Relaxed structures from a DFT study of an O vacancy near the interface of amorphous Al2O3 on monolayer MoS2

They can include metastable forms and reference structures, such as a clean host or a free molecule. Learned potentials proposed many of the starting structures, and made any amorphous part.

A periodic cell (Al60H8Mo16O93S32, charge +2), relaxed in r2SCAN+rVV10:
209
Lattice="12.6898 0 0 0 10.9897 0 0 0 19.6064" pbc="T T T"
S 0.613 1.705 1.624
S 3.81 1.702 1.568
S 6.978 1.701 1.565
S 10.149 1.699 1.567
S 5.395 4.445 1.566
S 8.563 4.446 1.561
S 2.221 4.454 1.575
S 11.741 4.455 1.556
S 0.639 7.207 1.563
S 3.815 7.188 1.563
S 6.977 7.19 1.566
S 10.14 7.203 1.559
S 2.227 9.942 1.586
S 5.397 9.94 1.557
S 8.563 9.94 1.562
S 11.715 9.936 1.592
Mo 2.228 0.793 3.133
Mo 5.394 0.78 3.121
Mo 8.561 0.78 3.12
Mo 11.723 0.778 3.14
Mo 3.812 3.532 3.129
Mo 6.981 3.531 3.126
Mo 10.155 3.542 3.119
Mo 0.63 3.553 3.14
Mo 2.224 6.288 3.125
Mo 5.395 6.272 3.127
Mo 8.566 6.275 3.119
Mo 11.735 6.291 3.108
Mo 0.624 9.026 3.136
Mo 3.823 9.017 3.121
Mo 6.981 9.027 3.119
Mo 10.137 9.024 3.135
S 0.627 1.707 4.69
S 3.815 1.697 4.682
S 6.978 1.697 4.685
S 10.146 1.711 4.671
S 5.398 4.442 4.688
S 8.57 4.447 4.685
S 2.226 4.461 4.686
S 11.733 4.483 4.661
S 0.629 7.192 4.685
S 3.815 7.192 4.686
S 6.984 7.194 4.681
S 10.145 7.19 4.679
S 2.231 9.936 4.667
S 5.399 9.938 4.674
S 8.555 9.943 4.689
S 11.725 9.936 4.698
H 2.305 10.677 6.76
H 8.775 1.323 6.978
H 7.984 7.069 7.015
O 11.279 3.418 7.247
H 3.219 2.346 7.448
O 2.209 2.587 7.473
O 11.405 6.437 7.747
O 10.265 9.064 7.748
O 2.204 10.793 7.725
O 12.232 0.601 7.816
O 9.318 1.373 7.768
O 4.681 2.327 7.851
O 3.817 4.982 7.942
O 8.299 6.996 7.931
O 0.361 8.806 7.923
O 5.33 10.308 7.88
Al 11.019 1.92 7.977
O 0.894 5.29 7.978
O 2.527 7.618 8.057
Al 11.85 4.727 8.157
Al 0.425 7.018 8.219
Al 11.677 9.9 8.163
Al 1.205 1.317 8.338
Al 2.223 4.197 8.291
O 6.639 4.78 8.319
Al 10.023 7.453 8.278
Al 5.45 0.906 8.506
Al 5.198 3.881 8.475
Al 3.894 6.638 8.535
O 5.549 7.33 8.465
Al 1.991 9.211 8.517
Al 6.974 6.3 8.977
Al 5.618 9.03 8.963
O 6.931 1.603 9.09
O 0.4 2.701 9.287
Al 8.662 1.617 9.479
O 10.568 1.946 9.735
O 2.143 1.041 9.868
O 11.46 4.615 9.898
O 2.6 4.014 10.013
O 9.942 7.013 9.988
O 12.669 7.152 10.004
O 11.73 9.964 9.984
O 4.342 9.04 10.245
O 6.829 9.404 10.189
O 9.157 0.114 10.331
O 5.032 0.802 10.349
O 5.157 3.782 10.341
O 3.555 6.473 10.288
O 1.776 9.08 10.326
Al 1.682 2.67 10.601
O 8.088 2.811 10.705
Al 11.731 2.985 10.701
Al 0.068 8.76 10.725
Al 10.89 0.295 10.849
Al 6.281 2.389 10.755
Al 11.373 6.131 10.794
O 7.226 6.677 10.759
Al 3.419 0.728 10.988
Al 3.857 4.855 11.091
Al 3.084 8.035 11.063
Al 8.153 10.015 11.197
O 12.28 1.236 11.42
Al 5.495 10.026 11.39
Al 8.877 7.095 11.465
O 0.532 3.294 11.834
O 9.205 8.776 11.909
O 2.772 1.992 12.042
O 10.556 3.434 12.13
Al 8.787 3.213 12.221
O 10.123 6.101 12.232
O 3.858 10.522 12.211
O 6.942 10.879 12.183
O 12.517 5.688 12.307
Al 6.229 6.968 12.289
O 12.242 8.419 12.396
O 4.829 5.925 12.494
O 6.029 2.333 12.551
O 2.814 4.532 12.601
O 2.365 7.468 12.636
O 5.587 8.621 12.635
O 10.592 10.735 12.575
O 7.645 4.409 12.834
Al 0.572 1.661 12.854
Al 10.67 9.069 13.144
O 8.777 1.71 13.152
Al 0.995 4.414 13.159
Al 10.945 4.829 13.193
Al 0.553 7.084 13.21
O 7.719 7.092 13.303
O 1.348 0.107 13.536
Al 7.044 1.131 13.554
Al 3.234 2.804 13.631
Al 3.295 6.026 13.6
Al 10.279 1.017 13.727
Al 3.076 10.853 13.712
Al 6.24 3.707 13.846
O 11.961 1.532 14.137
O 1.477 2.843 14.103
Al 8.134 5.556 14.139
O 1.48 5.81 14.253
Al 5.526 9.354 14.252
O 4.517 3.76 14.398
O 12.187 4.274 14.371
O 9.662 4.682 14.447
O 3.729 1.266 14.508
O 9.734 8.397 14.537
O 12.107 7.098 14.726
O 6.543 10.742 14.707
O 3.833 9.632 14.777
O 6.977 2.43 14.863
O 11.753 9.737 14.882
O 6.642 5.156 14.962
Al 0.317 10.94 14.984
Al 7.993 8.142 15.114
O 9.749 0.356 15.224
O 3.796 6.064 15.344
O 6.19 8.168 15.341
Al 12.589 2.77 15.457
Al 0.129 5.569 15.71
O 8.6 6.585 15.796
Al 10.389 7.03 15.775
O 1.313 9.551 15.869
Al 12.666 8.355 16.009
Al 10.161 9.74 16.044
Al 4.362 4.419 16.127
O 0.589 1.219 16.218
Al 4.14 1.389 16.247
Al 9.943 4.256 16.184
O 10.824 2.723 16.327
Al 3.001 9.547 16.346
O 8.334 9.48 16.307
O 0.704 4.047 16.539
O 11.096 5.561 16.489
Al 7.073 10.84 16.521
Al 6.977 2.592 16.641
O 3.354 2.914 16.555
O 1.059 6.96 16.624
Al 9.847 1.299 16.717
Al 7.049 5.301 16.723
Al 2.795 6.631 16.735
O 5.746 1.185 16.841
O 11.053 8.311 16.814
O 8.345 4.028 16.898
O 5.83 3.954 17.016
Al 5.584 7.983 17.024
O 3.089 0.162 17.097
O 8.146 1.262 17.127
O 3.728 8.132 17.108
Al 2.125 3.731 17.487
O 10.632 10.903 17.474
Al 1.485 0.766 17.648
O 3.121 5.157 17.596
O 6.322 6.593 17.606
O 5.999 9.663 17.554
H 11.416 10.756 18.038
H 5.51 10.114 18.253
O 1.719 2.329 18.533
O 0.493 10.628 18.48
H 0.731 10.151 19.278
H 1.241 2.358 19.387

A periodic cell (Al60H8Mo16O93S32, charge +2), relaxed in r2SCAN+rVV10:
209
Lattice="12.6898 0 0 0 10.9897 0 0 0 19.6064" pbc="T T T"
S 3.772 1.561 1.536
S 6.939 1.563 1.527
S 10.11 1.563 1.528
S 2.184 4.314 1.532
S 5.356 4.303 1.523
S 8.525 4.308 1.519
S 11.703 4.314 1.511
S 0.599 7.07 1.507
S 3.779 7.051 1.507
S 6.942 7.055 1.519
S 10.101 7.067 1.51
S 2.189 9.808 1.534
S 5.361 9.809 1.515
S 8.524 9.809 1.518
S 11.677 9.807 1.54
S 0.577 1.564 1.592
Mo 2.19 0.645 3.1
Mo 5.356 0.643 3.086
Mo 8.523 0.645 3.082
Mo 11.684 0.642 3.101
Mo 0.593 3.416 3.099
Mo 3.773 3.394 3.091
Mo 6.943 3.395 3.085
Mo 10.117 3.406 3.078
Mo 5.358 6.136 3.076
Mo 8.529 6.139 3.073
Mo 2.187 6.153 3.07
Mo 11.698 6.155 3.056
Mo 0.589 8.89 3.079
Mo 3.78 8.878 3.068
Mo 6.944 8.89 3.074
Mo 10.101 8.89 3.084
S 3.774 1.557 4.648
S 6.94 1.562 4.647
S 10.107 1.576 4.635
S 2.187 4.335 4.639
S 5.359 4.311 4.645
S 8.532 4.314 4.641
S 11.697 4.35 4.616
S 0.592 7.058 4.629
S 3.776 7.054 4.629
S 6.945 7.057 4.633
S 10.11 7.058 4.629
S 2.19 9.78 4.623
S 5.356 9.794 4.631
S 8.52 9.804 4.644
S 11.69 9.796 4.649
S 0.59 1.57 4.654
H 8.803 1.355 6.992
H 7.941 7.084 6.995
H 3.097 0.076 7.272
O 11.276 3.402 7.25
H 3.174 2.465 7.378
O 2.178 2.698 7.425
O 2.163 10.894 7.489
O 11.255 6.391 7.744
O 0.335 8.753 7.702
O 9.333 1.385 7.791
O 4.68 2.393 7.826
O 2.863 7.839 7.785
O 10.277 9.085 7.847
O 12.247 0.586 7.856
O 3.812 5.04 7.909
O 8.255 7.047 7.912
O 5.142 10.419 7.893
Al 11.038 1.912 8.01
O 0.84 5.386 7.965
Al 1.978 9.246 8.144
Al 11.81 4.706 8.185
Al 0.178 7.046 8.194
Al 11.722 9.876 8.245
Al 1.21 1.369 8.264
Al 2.196 4.305 8.254
O 6.623 4.846 8.318
Al 9.947 7.477 8.309
Al 3.956 6.712 8.439
Al 5.441 0.996 8.526
Al 5.187 3.94 8.455
O 5.594 7.413 8.461
Al 5.548 9.117 8.936
Al 6.962 6.362 8.986
O 6.946 1.631 9.097
O 0.372 2.747 9.253
Al 8.68 1.64 9.5
O 2.198 1.142 9.758
O 10.577 1.982 9.764
O 11.442 4.662 9.93
O 1.791 9.22 9.914
O 2.567 4.075 9.972
O 9.862 7.01 10.006
O 12.605 7.226 9.958
O 11.849 9.943 10.05
O 6.797 9.522 10.121
O 3.525 6.547 10.212
O 9.21 0.125 10.32
O 5.148 3.842 10.324
O 4.367 9.107 10.288
O 5.009 0.91 10.358
Al 1.662 2.707 10.549
O 8.079 2.81 10.749
Al 11.73 3.027 10.725
Al 6.257 2.428 10.774
Al 11.341 6.21 10.81
O 7.17 6.718 10.775
Al 2.955 8.164 10.797
Al 10.96 0.281 10.855
Al 3.377 0.713 10.939
Al 0.288 8.747 10.854
Al 3.829 4.916 11.017
Al 8.117 10.085 11.137
O 12.325 1.271 11.423
Al 5.493 10.075 11.4
Al 8.819 7.089 11.48
O 0.551 3.359 11.819
O 9.07 8.8 11.882
O 2.642 1.908 12.041
O 1.723 8.024 12.072
O 6.939 10.977 12.146
Al 8.814 3.232 12.245
O 10.581 3.453 12.174
O 3.884 10.586 12.217
O 12.49 5.722 12.304
O 10.079 6.113 12.252
Al 6.209 7.039 12.306
O 11.984 8.357 12.353
O 2.925 4.395 12.526
O 4.813 5.99 12.53
O 5.968 2.402 12.584
O 10.585 10.753 12.582
O 5.656 8.701 12.654
Al 0.654 1.697 12.835
O 7.665 4.417 12.863
Al 10.496 9.049 13.005
Al 1.064 4.51 13.107
Al 0.516 7.176 13.138
O 8.785 1.748 13.206
Al 10.991 4.878 13.2
O 7.711 7.098 13.313
O 1.381 0.129 13.569
Al 7.044 1.177 13.558
Al 3.257 2.785 13.566
Al 10.319 1.049 13.733
Al 3.108 10.882 13.723
Al 3.605 5.57 13.827
Al 6.247 3.75 13.868
O 1.764 6.002 13.957
O 12.01 1.586 14.121
O 1.524 2.916 14.105
Al 8.165 5.575 14.146
Al 5.569 9.393 14.272
O 4.444 3.912 14.408
O 12.291 4.39 14.397
O 3.776 1.317 14.514
O 9.714 4.721 14.467
O 9.763 8.407 14.518
O 6.593 10.774 14.708
O 12.193 7.088 14.755
O 3.882 9.673 14.793
O 6.922 2.462 14.883
O 6.663 5.175 14.979
O 11.81 9.78 15.026
Al 0.365 10.964 15.009
Al 8.021 8.169 15.123
O 9.807 0.385 15.236
Al 12.669 2.808 15.426
O 6.216 8.194 15.358
O 3.865 6.015 15.55
Al 0.089 5.596 15.819
O 8.616 6.606 15.801
Al 10.407 7.051 15.772
O 1.383 9.544 15.881
Al 0.006 8.392 16.02
Al 10.221 9.769 16.061
O 0.654 1.258 16.215
Al 9.975 4.262 16.194
Al 4.17 1.397 16.275
O 10.879 2.749 16.324
O 8.379 9.504 16.303
Al 4.374 4.427 16.352
Al 3.054 9.553 16.363
O 11.092 5.585 16.537
Al 7.12 10.858 16.529
O 3.394 2.922 16.645
O 0.753 4.078 16.561
Al 9.9 1.322 16.725
Al 7.014 2.603 16.664
Al 7.097 5.327 16.733
O 1.091 6.94 16.652
O 11.068 8.301 16.83
O 5.78 1.195 16.862
O 8.378 4.038 16.891
Al 2.816 6.633 16.867
Al 5.618 7.997 17.045
O 3.124 0.172 17.11
O 8.189 1.286 17.116
O 5.892 3.966 17.084
O 3.762 8.146 17.156
O 10.638 10.924 17.52
Al 2.122 3.719 17.572
O 6.349 6.602 17.622
O 6.045 9.677 17.562
Al 1.506 0.75 17.652
O 3.115 5.146 17.752
H 11.443 10.773 18.054
H 5.589 10.114 18.293
O 0.505 10.59 18.441
O 1.699 2.298 18.563
H 0.721 10.117 19.248
H 1.218 2.298 19.419

A periodic cell (Al60H8Mo16O93S32, charge +2), relaxed in r2SCAN+rVV10:
209
Lattice="12.6898 0 0 0 10.9897 0 0 0 19.6064" pbc="T T T"
S 11.716 4.433 1.547
S 0.612 7.185 1.548
S 3.793 7.166 1.547
S 10.116 7.182 1.549
S 5.376 9.921 1.544
S 0.586 1.685 1.621
S 3.787 1.682 1.558
S 6.955 1.68 1.556
S 10.124 1.679 1.56
S 2.195 4.43 1.564
S 5.372 4.423 1.555
S 8.539 4.425 1.552
S 6.955 7.17 1.555
S 2.203 9.922 1.571
S 8.539 9.921 1.553
S 11.688 9.918 1.579
Mo 2.205 0.771 3.121
Mo 5.37 0.76 3.111
Mo 8.536 0.76 3.113
Mo 11.697 0.756 3.133
Mo 0.605 3.533 3.132
Mo 3.788 3.511 3.119
Mo 6.957 3.511 3.117
Mo 10.13 3.521 3.112
Mo 2.2 6.268 3.109
Mo 5.372 6.251 3.114
Mo 8.542 6.254 3.109
Mo 11.711 6.27 3.096
Mo 0.598 9.004 3.119
Mo 3.8 8.995 3.104
Mo 6.958 9.006 3.109
Mo 10.113 9.004 3.124
S 2.207 9.909 4.646
S 0.604 1.686 4.682
S 3.791 1.676 4.671
S 6.952 1.677 4.676
S 10.12 1.69 4.666
S 2.203 4.445 4.674
S 5.373 4.424 4.678
S 8.544 4.427 4.676
S 11.709 4.463 4.654
S 0.606 7.172 4.67
S 3.791 7.171 4.67
S 6.959 7.173 4.67
S 10.122 7.17 4.669
S 5.373 9.916 4.662
S 8.531 9.922 4.68
S 11.701 9.913 4.687
H 2.257 10.756 6.664
H 8.749 1.372 6.996
H 7.975 7.086 7.035
O 11.249 3.445 7.261
H 3.193 2.386 7.42
O 2.189 2.635 7.442
O 2.163 10.846 7.63
O 10.243 9.087 7.748
O 12.203 0.623 7.809
O 9.295 1.406 7.785
O 4.67 2.366 7.835
O 11.38 6.451 7.754
O 0.334 8.814 7.823
O 3.815 5.021 7.95
O 5.301 10.346 7.883
Al 10.998 1.945 7.993
O 0.879 5.32 7.965
O 8.288 7.021 7.951
O 2.542 7.655 8.035
Al 11.838 4.746 8.174
Al 0.394 7.045 8.2
Al 11.664 9.912 8.156
Al 1.183 1.352 8.295
Al 2.217 4.237 8.273
O 6.633 4.814 8.323
Al 10.011 7.479 8.29
Al 1.956 9.254 8.397
Al 5.423 0.945 8.508
Al 5.195 3.91 8.472
Al 3.893 6.676 8.547
O 5.546 7.367 8.48
Al 6.962 6.331 8.994
Al 5.598 9.071 8.968
O 6.91 1.628 9.098
O 0.375 2.721 9.269
Al 8.64 1.631 9.497
O 2.154 1.078 9.797
O 10.555 1.97 9.755
O 11.466 4.651 9.92
O 2.581 4.032 9.996
O 9.95 7.049 10.002
O 0.002 7.195 9.983
O 11.736 9.967 9.973
O 1.765 9.21 10.185
O 6.814 9.434 10.191
O 9.158 0.121 10.326
O 5.149 3.81 10.336
O 3.567 6.515 10.314
O 4.334 9.085 10.257
O 4.996 0.849 10.35
Al 1.667 2.672 10.57
Al 11.729 3.007 10.708
Al 0.114 8.793 10.746
Al 10.902 0.302 10.838
Al 6.239 2.393 10.774
O 8.057 2.791 10.753
Al 11.401 6.185 10.806
O 7.22 6.685 10.783
Al 3.371 0.67 10.954
Al 3.002 8.114 10.998
Al 3.84 4.873 11.064
Al 8.134 10.046 11.195
O 12.306 1.235 11.406
Al 5.489 10.032 11.408
Al 8.881 7.099 11.466
O 0.538 3.311 11.824
O 9.145 8.789 11.926
O 2.676 1.901 12.039
O 10.564 3.432 12.149
Al 8.795 3.216 12.245
O 10.131 6.106 12.232
O 3.881 10.538 12.228
O 6.925 10.936 12.17
O 12.545 5.707 12.313
Al 6.234 6.974 12.321
O 2.093 7.782 12.441
O 12.13 8.399 12.353
O 5.949 2.373 12.585
O 2.882 4.411 12.555
O 4.87 5.883 12.58
O 10.577 10.749 12.566
O 5.627 8.634 12.65
Al 0.623 1.651 12.831
O 7.647 4.403 12.862
Al 1.042 4.436 13.13
Al 10.619 9.063 13.095
O 8.762 1.732 13.208
Al 10.986 4.847 13.185
Al 0.61 7.135 13.166
O 7.725 7.081 13.34
O 1.369 0.093 13.553
Al 7.016 1.153 13.566
Al 3.241 2.747 13.589
Al 10.295 1.032 13.725
Al 3.093 10.832 13.731
Al 6.22 3.739 13.862
Al 3.579 5.552 13.858
O 11.99 1.538 14.117
O 1.503 2.842 14.1
Al 8.155 5.542 14.16
O 1.672 5.801 14.191
Al 5.551 9.346 14.272
O 4.418 3.88 14.426
O 12.25 4.307 14.364
O 9.703 4.693 14.446
O 3.761 1.272 14.523
O 9.774 8.353 14.529
O 12.221 7.086 14.721
O 6.565 10.742 14.711
O 3.867 9.635 14.809
O 6.894 2.442 14.882
O 11.782 9.729 14.909
O 6.656 5.145 14.992
Al 0.335 10.934 14.985
Al 8.021 8.121 15.111
O 9.794 0.347 15.221
Al 12.644 2.769 15.425
O 6.214 8.159 15.36
O 3.904 6.015 15.564
Al 0.194 5.571 15.702
O 8.621 6.568 15.821
Al 10.421 7.016 15.773
O 1.345 9.547 15.892
Al 0.018 8.346 16.004
Al 10.208 9.729 16.039
O 0.621 1.215 16.211
Al 9.996 4.246 16.176
Al 4.167 1.361 16.279
O 10.871 2.715 16.313
O 8.373 9.468 16.287
Al 4.386 4.403 16.359
Al 3.027 9.525 16.371
O 0.757 4.039 16.526
O 11.147 5.554 16.476
Al 7.111 10.822 16.523
Al 9.893 1.289 16.709
Al 7.011 2.575 16.661
O 3.405 2.891 16.651
Al 7.11 5.302 16.743
O 1.108 6.938 16.65
O 11.09 8.288 16.81
O 5.777 1.163 16.869
O 8.395 4.011 16.882
Al 2.826 6.613 16.869
Al 5.614 7.966 17.044
O 3.109 0.145 17.117
O 8.185 1.251 17.106
O 5.902 3.94 17.101
O 3.756 8.132 17.173
Al 2.115 3.691 17.545
O 10.653 10.889 17.483
Al 1.488 0.727 17.645
O 6.351 6.576 17.632
O 6.051 9.644 17.568
O 3.109 5.116 17.742
H 11.441 10.736 18.041
H 5.573 10.094 18.275
O 0.491 10.592 18.474
O 1.686 2.281 18.551
H 0.725 10.111 19.27
H 1.194 2.292 19.4

A periodic cell (Al60H8Mo16O93S32, charge +1, net moment 1 μB), relaxed in r2SCAN+rVV10:
209
Lattice="12.6898 0 0 0 10.9897 0 0 0 19.6064" pbc="T T T"
S 3.821 1.565 1.541
S 6.99 1.568 1.534
S 10.159 1.57 1.535
S 2.235 4.317 1.535
S 5.407 4.306 1.53
S 8.575 4.312 1.526
S 11.752 4.32 1.516
S 0.648 7.074 1.513
S 3.83 7.051 1.511
S 6.992 7.057 1.526
S 10.15 7.07 1.516
S 2.237 9.81 1.534
S 5.414 9.811 1.514
S 8.575 9.814 1.522
S 11.727 9.808 1.548
S 0.629 1.566 1.604
Mo 2.244 0.641 3.102
Mo 5.405 0.642 3.086
Mo 8.573 0.647 3.085
Mo 11.725 0.641 3.104
Mo 0.64 3.427 3.099
Mo 3.823 3.399 3.094
Mo 6.992 3.402 3.089
Mo 10.166 3.412 3.081
Mo 5.408 6.136 3.079
Mo 8.577 6.142 3.076
Mo 2.233 6.155 3.071
Mo 11.745 6.158 3.059
Mo 0.639 8.892 3.082
Mo 3.832 8.879 3.064
Mo 6.996 8.894 3.074
Mo 10.147 8.893 3.086
S 0.64 1.573 4.648
S 3.825 1.557 4.646
S 6.99 1.565 4.646
S 10.156 1.581 4.637
S 2.237 4.34 4.637
S 5.409 4.314 4.645
S 8.582 4.318 4.641
S 11.748 4.355 4.613
S 0.641 7.061 4.629
S 3.826 7.058 4.625
S 6.996 7.062 4.634
S 10.158 7.062 4.628
S 2.245 9.778 4.62
S 5.407 9.794 4.625
S 8.569 9.808 4.643
S 11.739 9.798 4.647
H 2.953 0.138 7.037
H 8.76 1.383 6.987
H 7.944 7.077 6.985
O 11.25 3.434 7.268
H 3.16 2.482 7.388
O 2.166 2.721 7.439
O 2.12 10.933 7.493
O 0.329 8.785 7.718
O 9.288 1.416 7.789
O 4.664 2.408 7.846
O 11.257 6.422 7.756
O 2.843 7.857 7.817
O 12.215 0.62 7.869
O 3.814 5.06 7.92
O 8.252 7.056 7.907
O 10.261 9.116 7.871
O 5.172 10.422 7.897
Al 10.993 1.934 7.989
O 0.836 5.41 7.976
Al 1.976 9.284 8.142
Al 11.805 4.736 8.187
Al 0.183 7.075 8.191
Al 11.711 9.904 8.243
Al 1.178 1.405 8.267
Al 2.194 4.33 8.25
O 6.627 4.849 8.344
Al 9.94 7.5 8.304
Al 3.952 6.732 8.443
Al 5.423 1.003 8.526
Al 5.183 3.954 8.459
O 5.593 7.422 8.472
Al 5.557 9.127 8.941
Al 6.964 6.375 8.987
O 6.92 1.646 9.122
O 0.359 2.781 9.265
Al 8.66 1.666 9.503
O 2.165 1.162 9.766
O 10.558 2.006 9.758
O 11.433 4.692 9.935
O 1.79 9.264 9.921
O 2.558 4.101 9.974
O 9.857 7.038 10.007
O 12.607 7.253 9.963
O 6.795 9.532 10.138
O 11.841 9.971 10.055
O 3.521 6.567 10.22
O 9.195 0.152 10.327
O 5.135 3.857 10.334
O 4.367 9.119 10.29
O 4.986 0.911 10.366
Al 1.653 2.735 10.551
Al 11.72 3.051 10.715
Al 6.242 2.444 10.778
O 8.066 2.837 10.754
Al 11.338 6.24 10.808
O 7.167 6.738 10.78
Al 2.948 8.188 10.791
Al 10.946 0.308 10.851
Al 3.349 0.722 10.938
Al 0.283 8.778 10.852
Al 3.82 4.936 11.017
Al 8.108 10.109 11.148
O 12.305 1.301 11.428
Al 5.479 10.103 11.399
Al 8.816 7.115 11.479
O 0.541 3.384 11.825
O 9.064 8.825 11.889
O 2.635 1.931 12.042
O 1.718 8.048 12.07
O 6.927 0.014 12.151
Al 8.805 3.257 12.247
O 10.571 3.48 12.173
O 3.86 10.597 12.218
O 12.483 5.748 12.307
O 10.074 6.142 12.256
Al 6.202 7.066 12.308
O 11.981 8.386 12.357
O 2.919 4.418 12.53
O 4.81 6.013 12.54
O 5.957 2.424 12.589
O 10.575 10.779 12.585
O 5.649 8.727 12.659
Al 0.64 1.725 12.836
O 7.657 4.441 12.867
Al 10.492 9.075 13.009
Al 1.057 4.534 13.11
Al 0.511 7.201 13.139
O 8.776 1.773 13.208
Al 10.984 4.902 13.2
O 7.701 7.125 13.32
O 1.369 0.156 13.568
Al 7.035 1.201 13.564
Al 3.249 2.806 13.568
Al 10.311 1.075 13.736
Al 3.096 10.903 13.728
Al 3.599 5.592 13.832
Al 6.236 3.775 13.873
O 1.759 6.027 13.956
O 12 1.614 14.124
O 1.516 2.94 14.108
Al 8.158 5.6 14.151
Al 5.56 9.418 14.278
O 4.433 3.932 14.413
O 12.285 4.415 14.4
O 3.764 1.339 14.519
O 9.707 4.743 14.468
O 9.755 8.432 14.519
O 6.586 10.797 14.713
O 12.187 7.112 14.758
O 3.875 9.699 14.799
O 6.915 2.486 14.885
O 6.655 5.199 14.981
O 11.8 9.805 15.027
Al 0.359 10.984 15.012
Al 8.012 8.192 15.126
O 9.799 0.412 15.239
Al 12.663 2.83 15.434
O 6.207 8.223 15.368
O 3.852 6.034 15.556
Al 0.081 5.618 15.826
O 8.611 6.63 15.8
Al 10.4 7.076 15.772
O 1.38 9.558 15.86
Al -0.001 8.415 16.026
Al 10.213 9.794 16.064
O 0.646 1.277 16.218
Al 9.965 4.286 16.198
Al 4.152 1.418 16.285
O 10.868 2.773 16.327
O 8.372 9.529 16.302
Al 4.352 4.447 16.366
Al 3.043 9.575 16.371
O 11.083 5.608 16.537
Al 7.107 10.878 16.54
O 0.747 4.1 16.567
Al 9.89 1.345 16.733
Al 7 2.621 16.667
O 3.375 2.943 16.655
Al 7.08 5.342 16.737
O 1.083 6.961 16.655
O 11.06 8.324 16.829
O 5.767 1.216 16.857
O 8.365 4.058 16.888
Al 2.807 6.655 16.877
O 3.104 0.195 17.109
O 8.177 1.306 17.116
O 5.877 3.983 17.081
Al 5.608 8.021 17.056
O 3.753 8.167 17.156
O 10.631 10.946 17.517
Al 2.105 3.737 17.599
O 6.334 6.618 17.617
O 6.04 9.695 17.577
Al 1.486 0.766 17.668
O 3.105 5.164 17.753
H 11.43 10.788 18.06
H 5.655 10.088 18.373
O 0.5 10.563 18.408
O 1.667 2.311 18.57
H 0.655 10.157 19.266
H 1.248 2.289 19.464
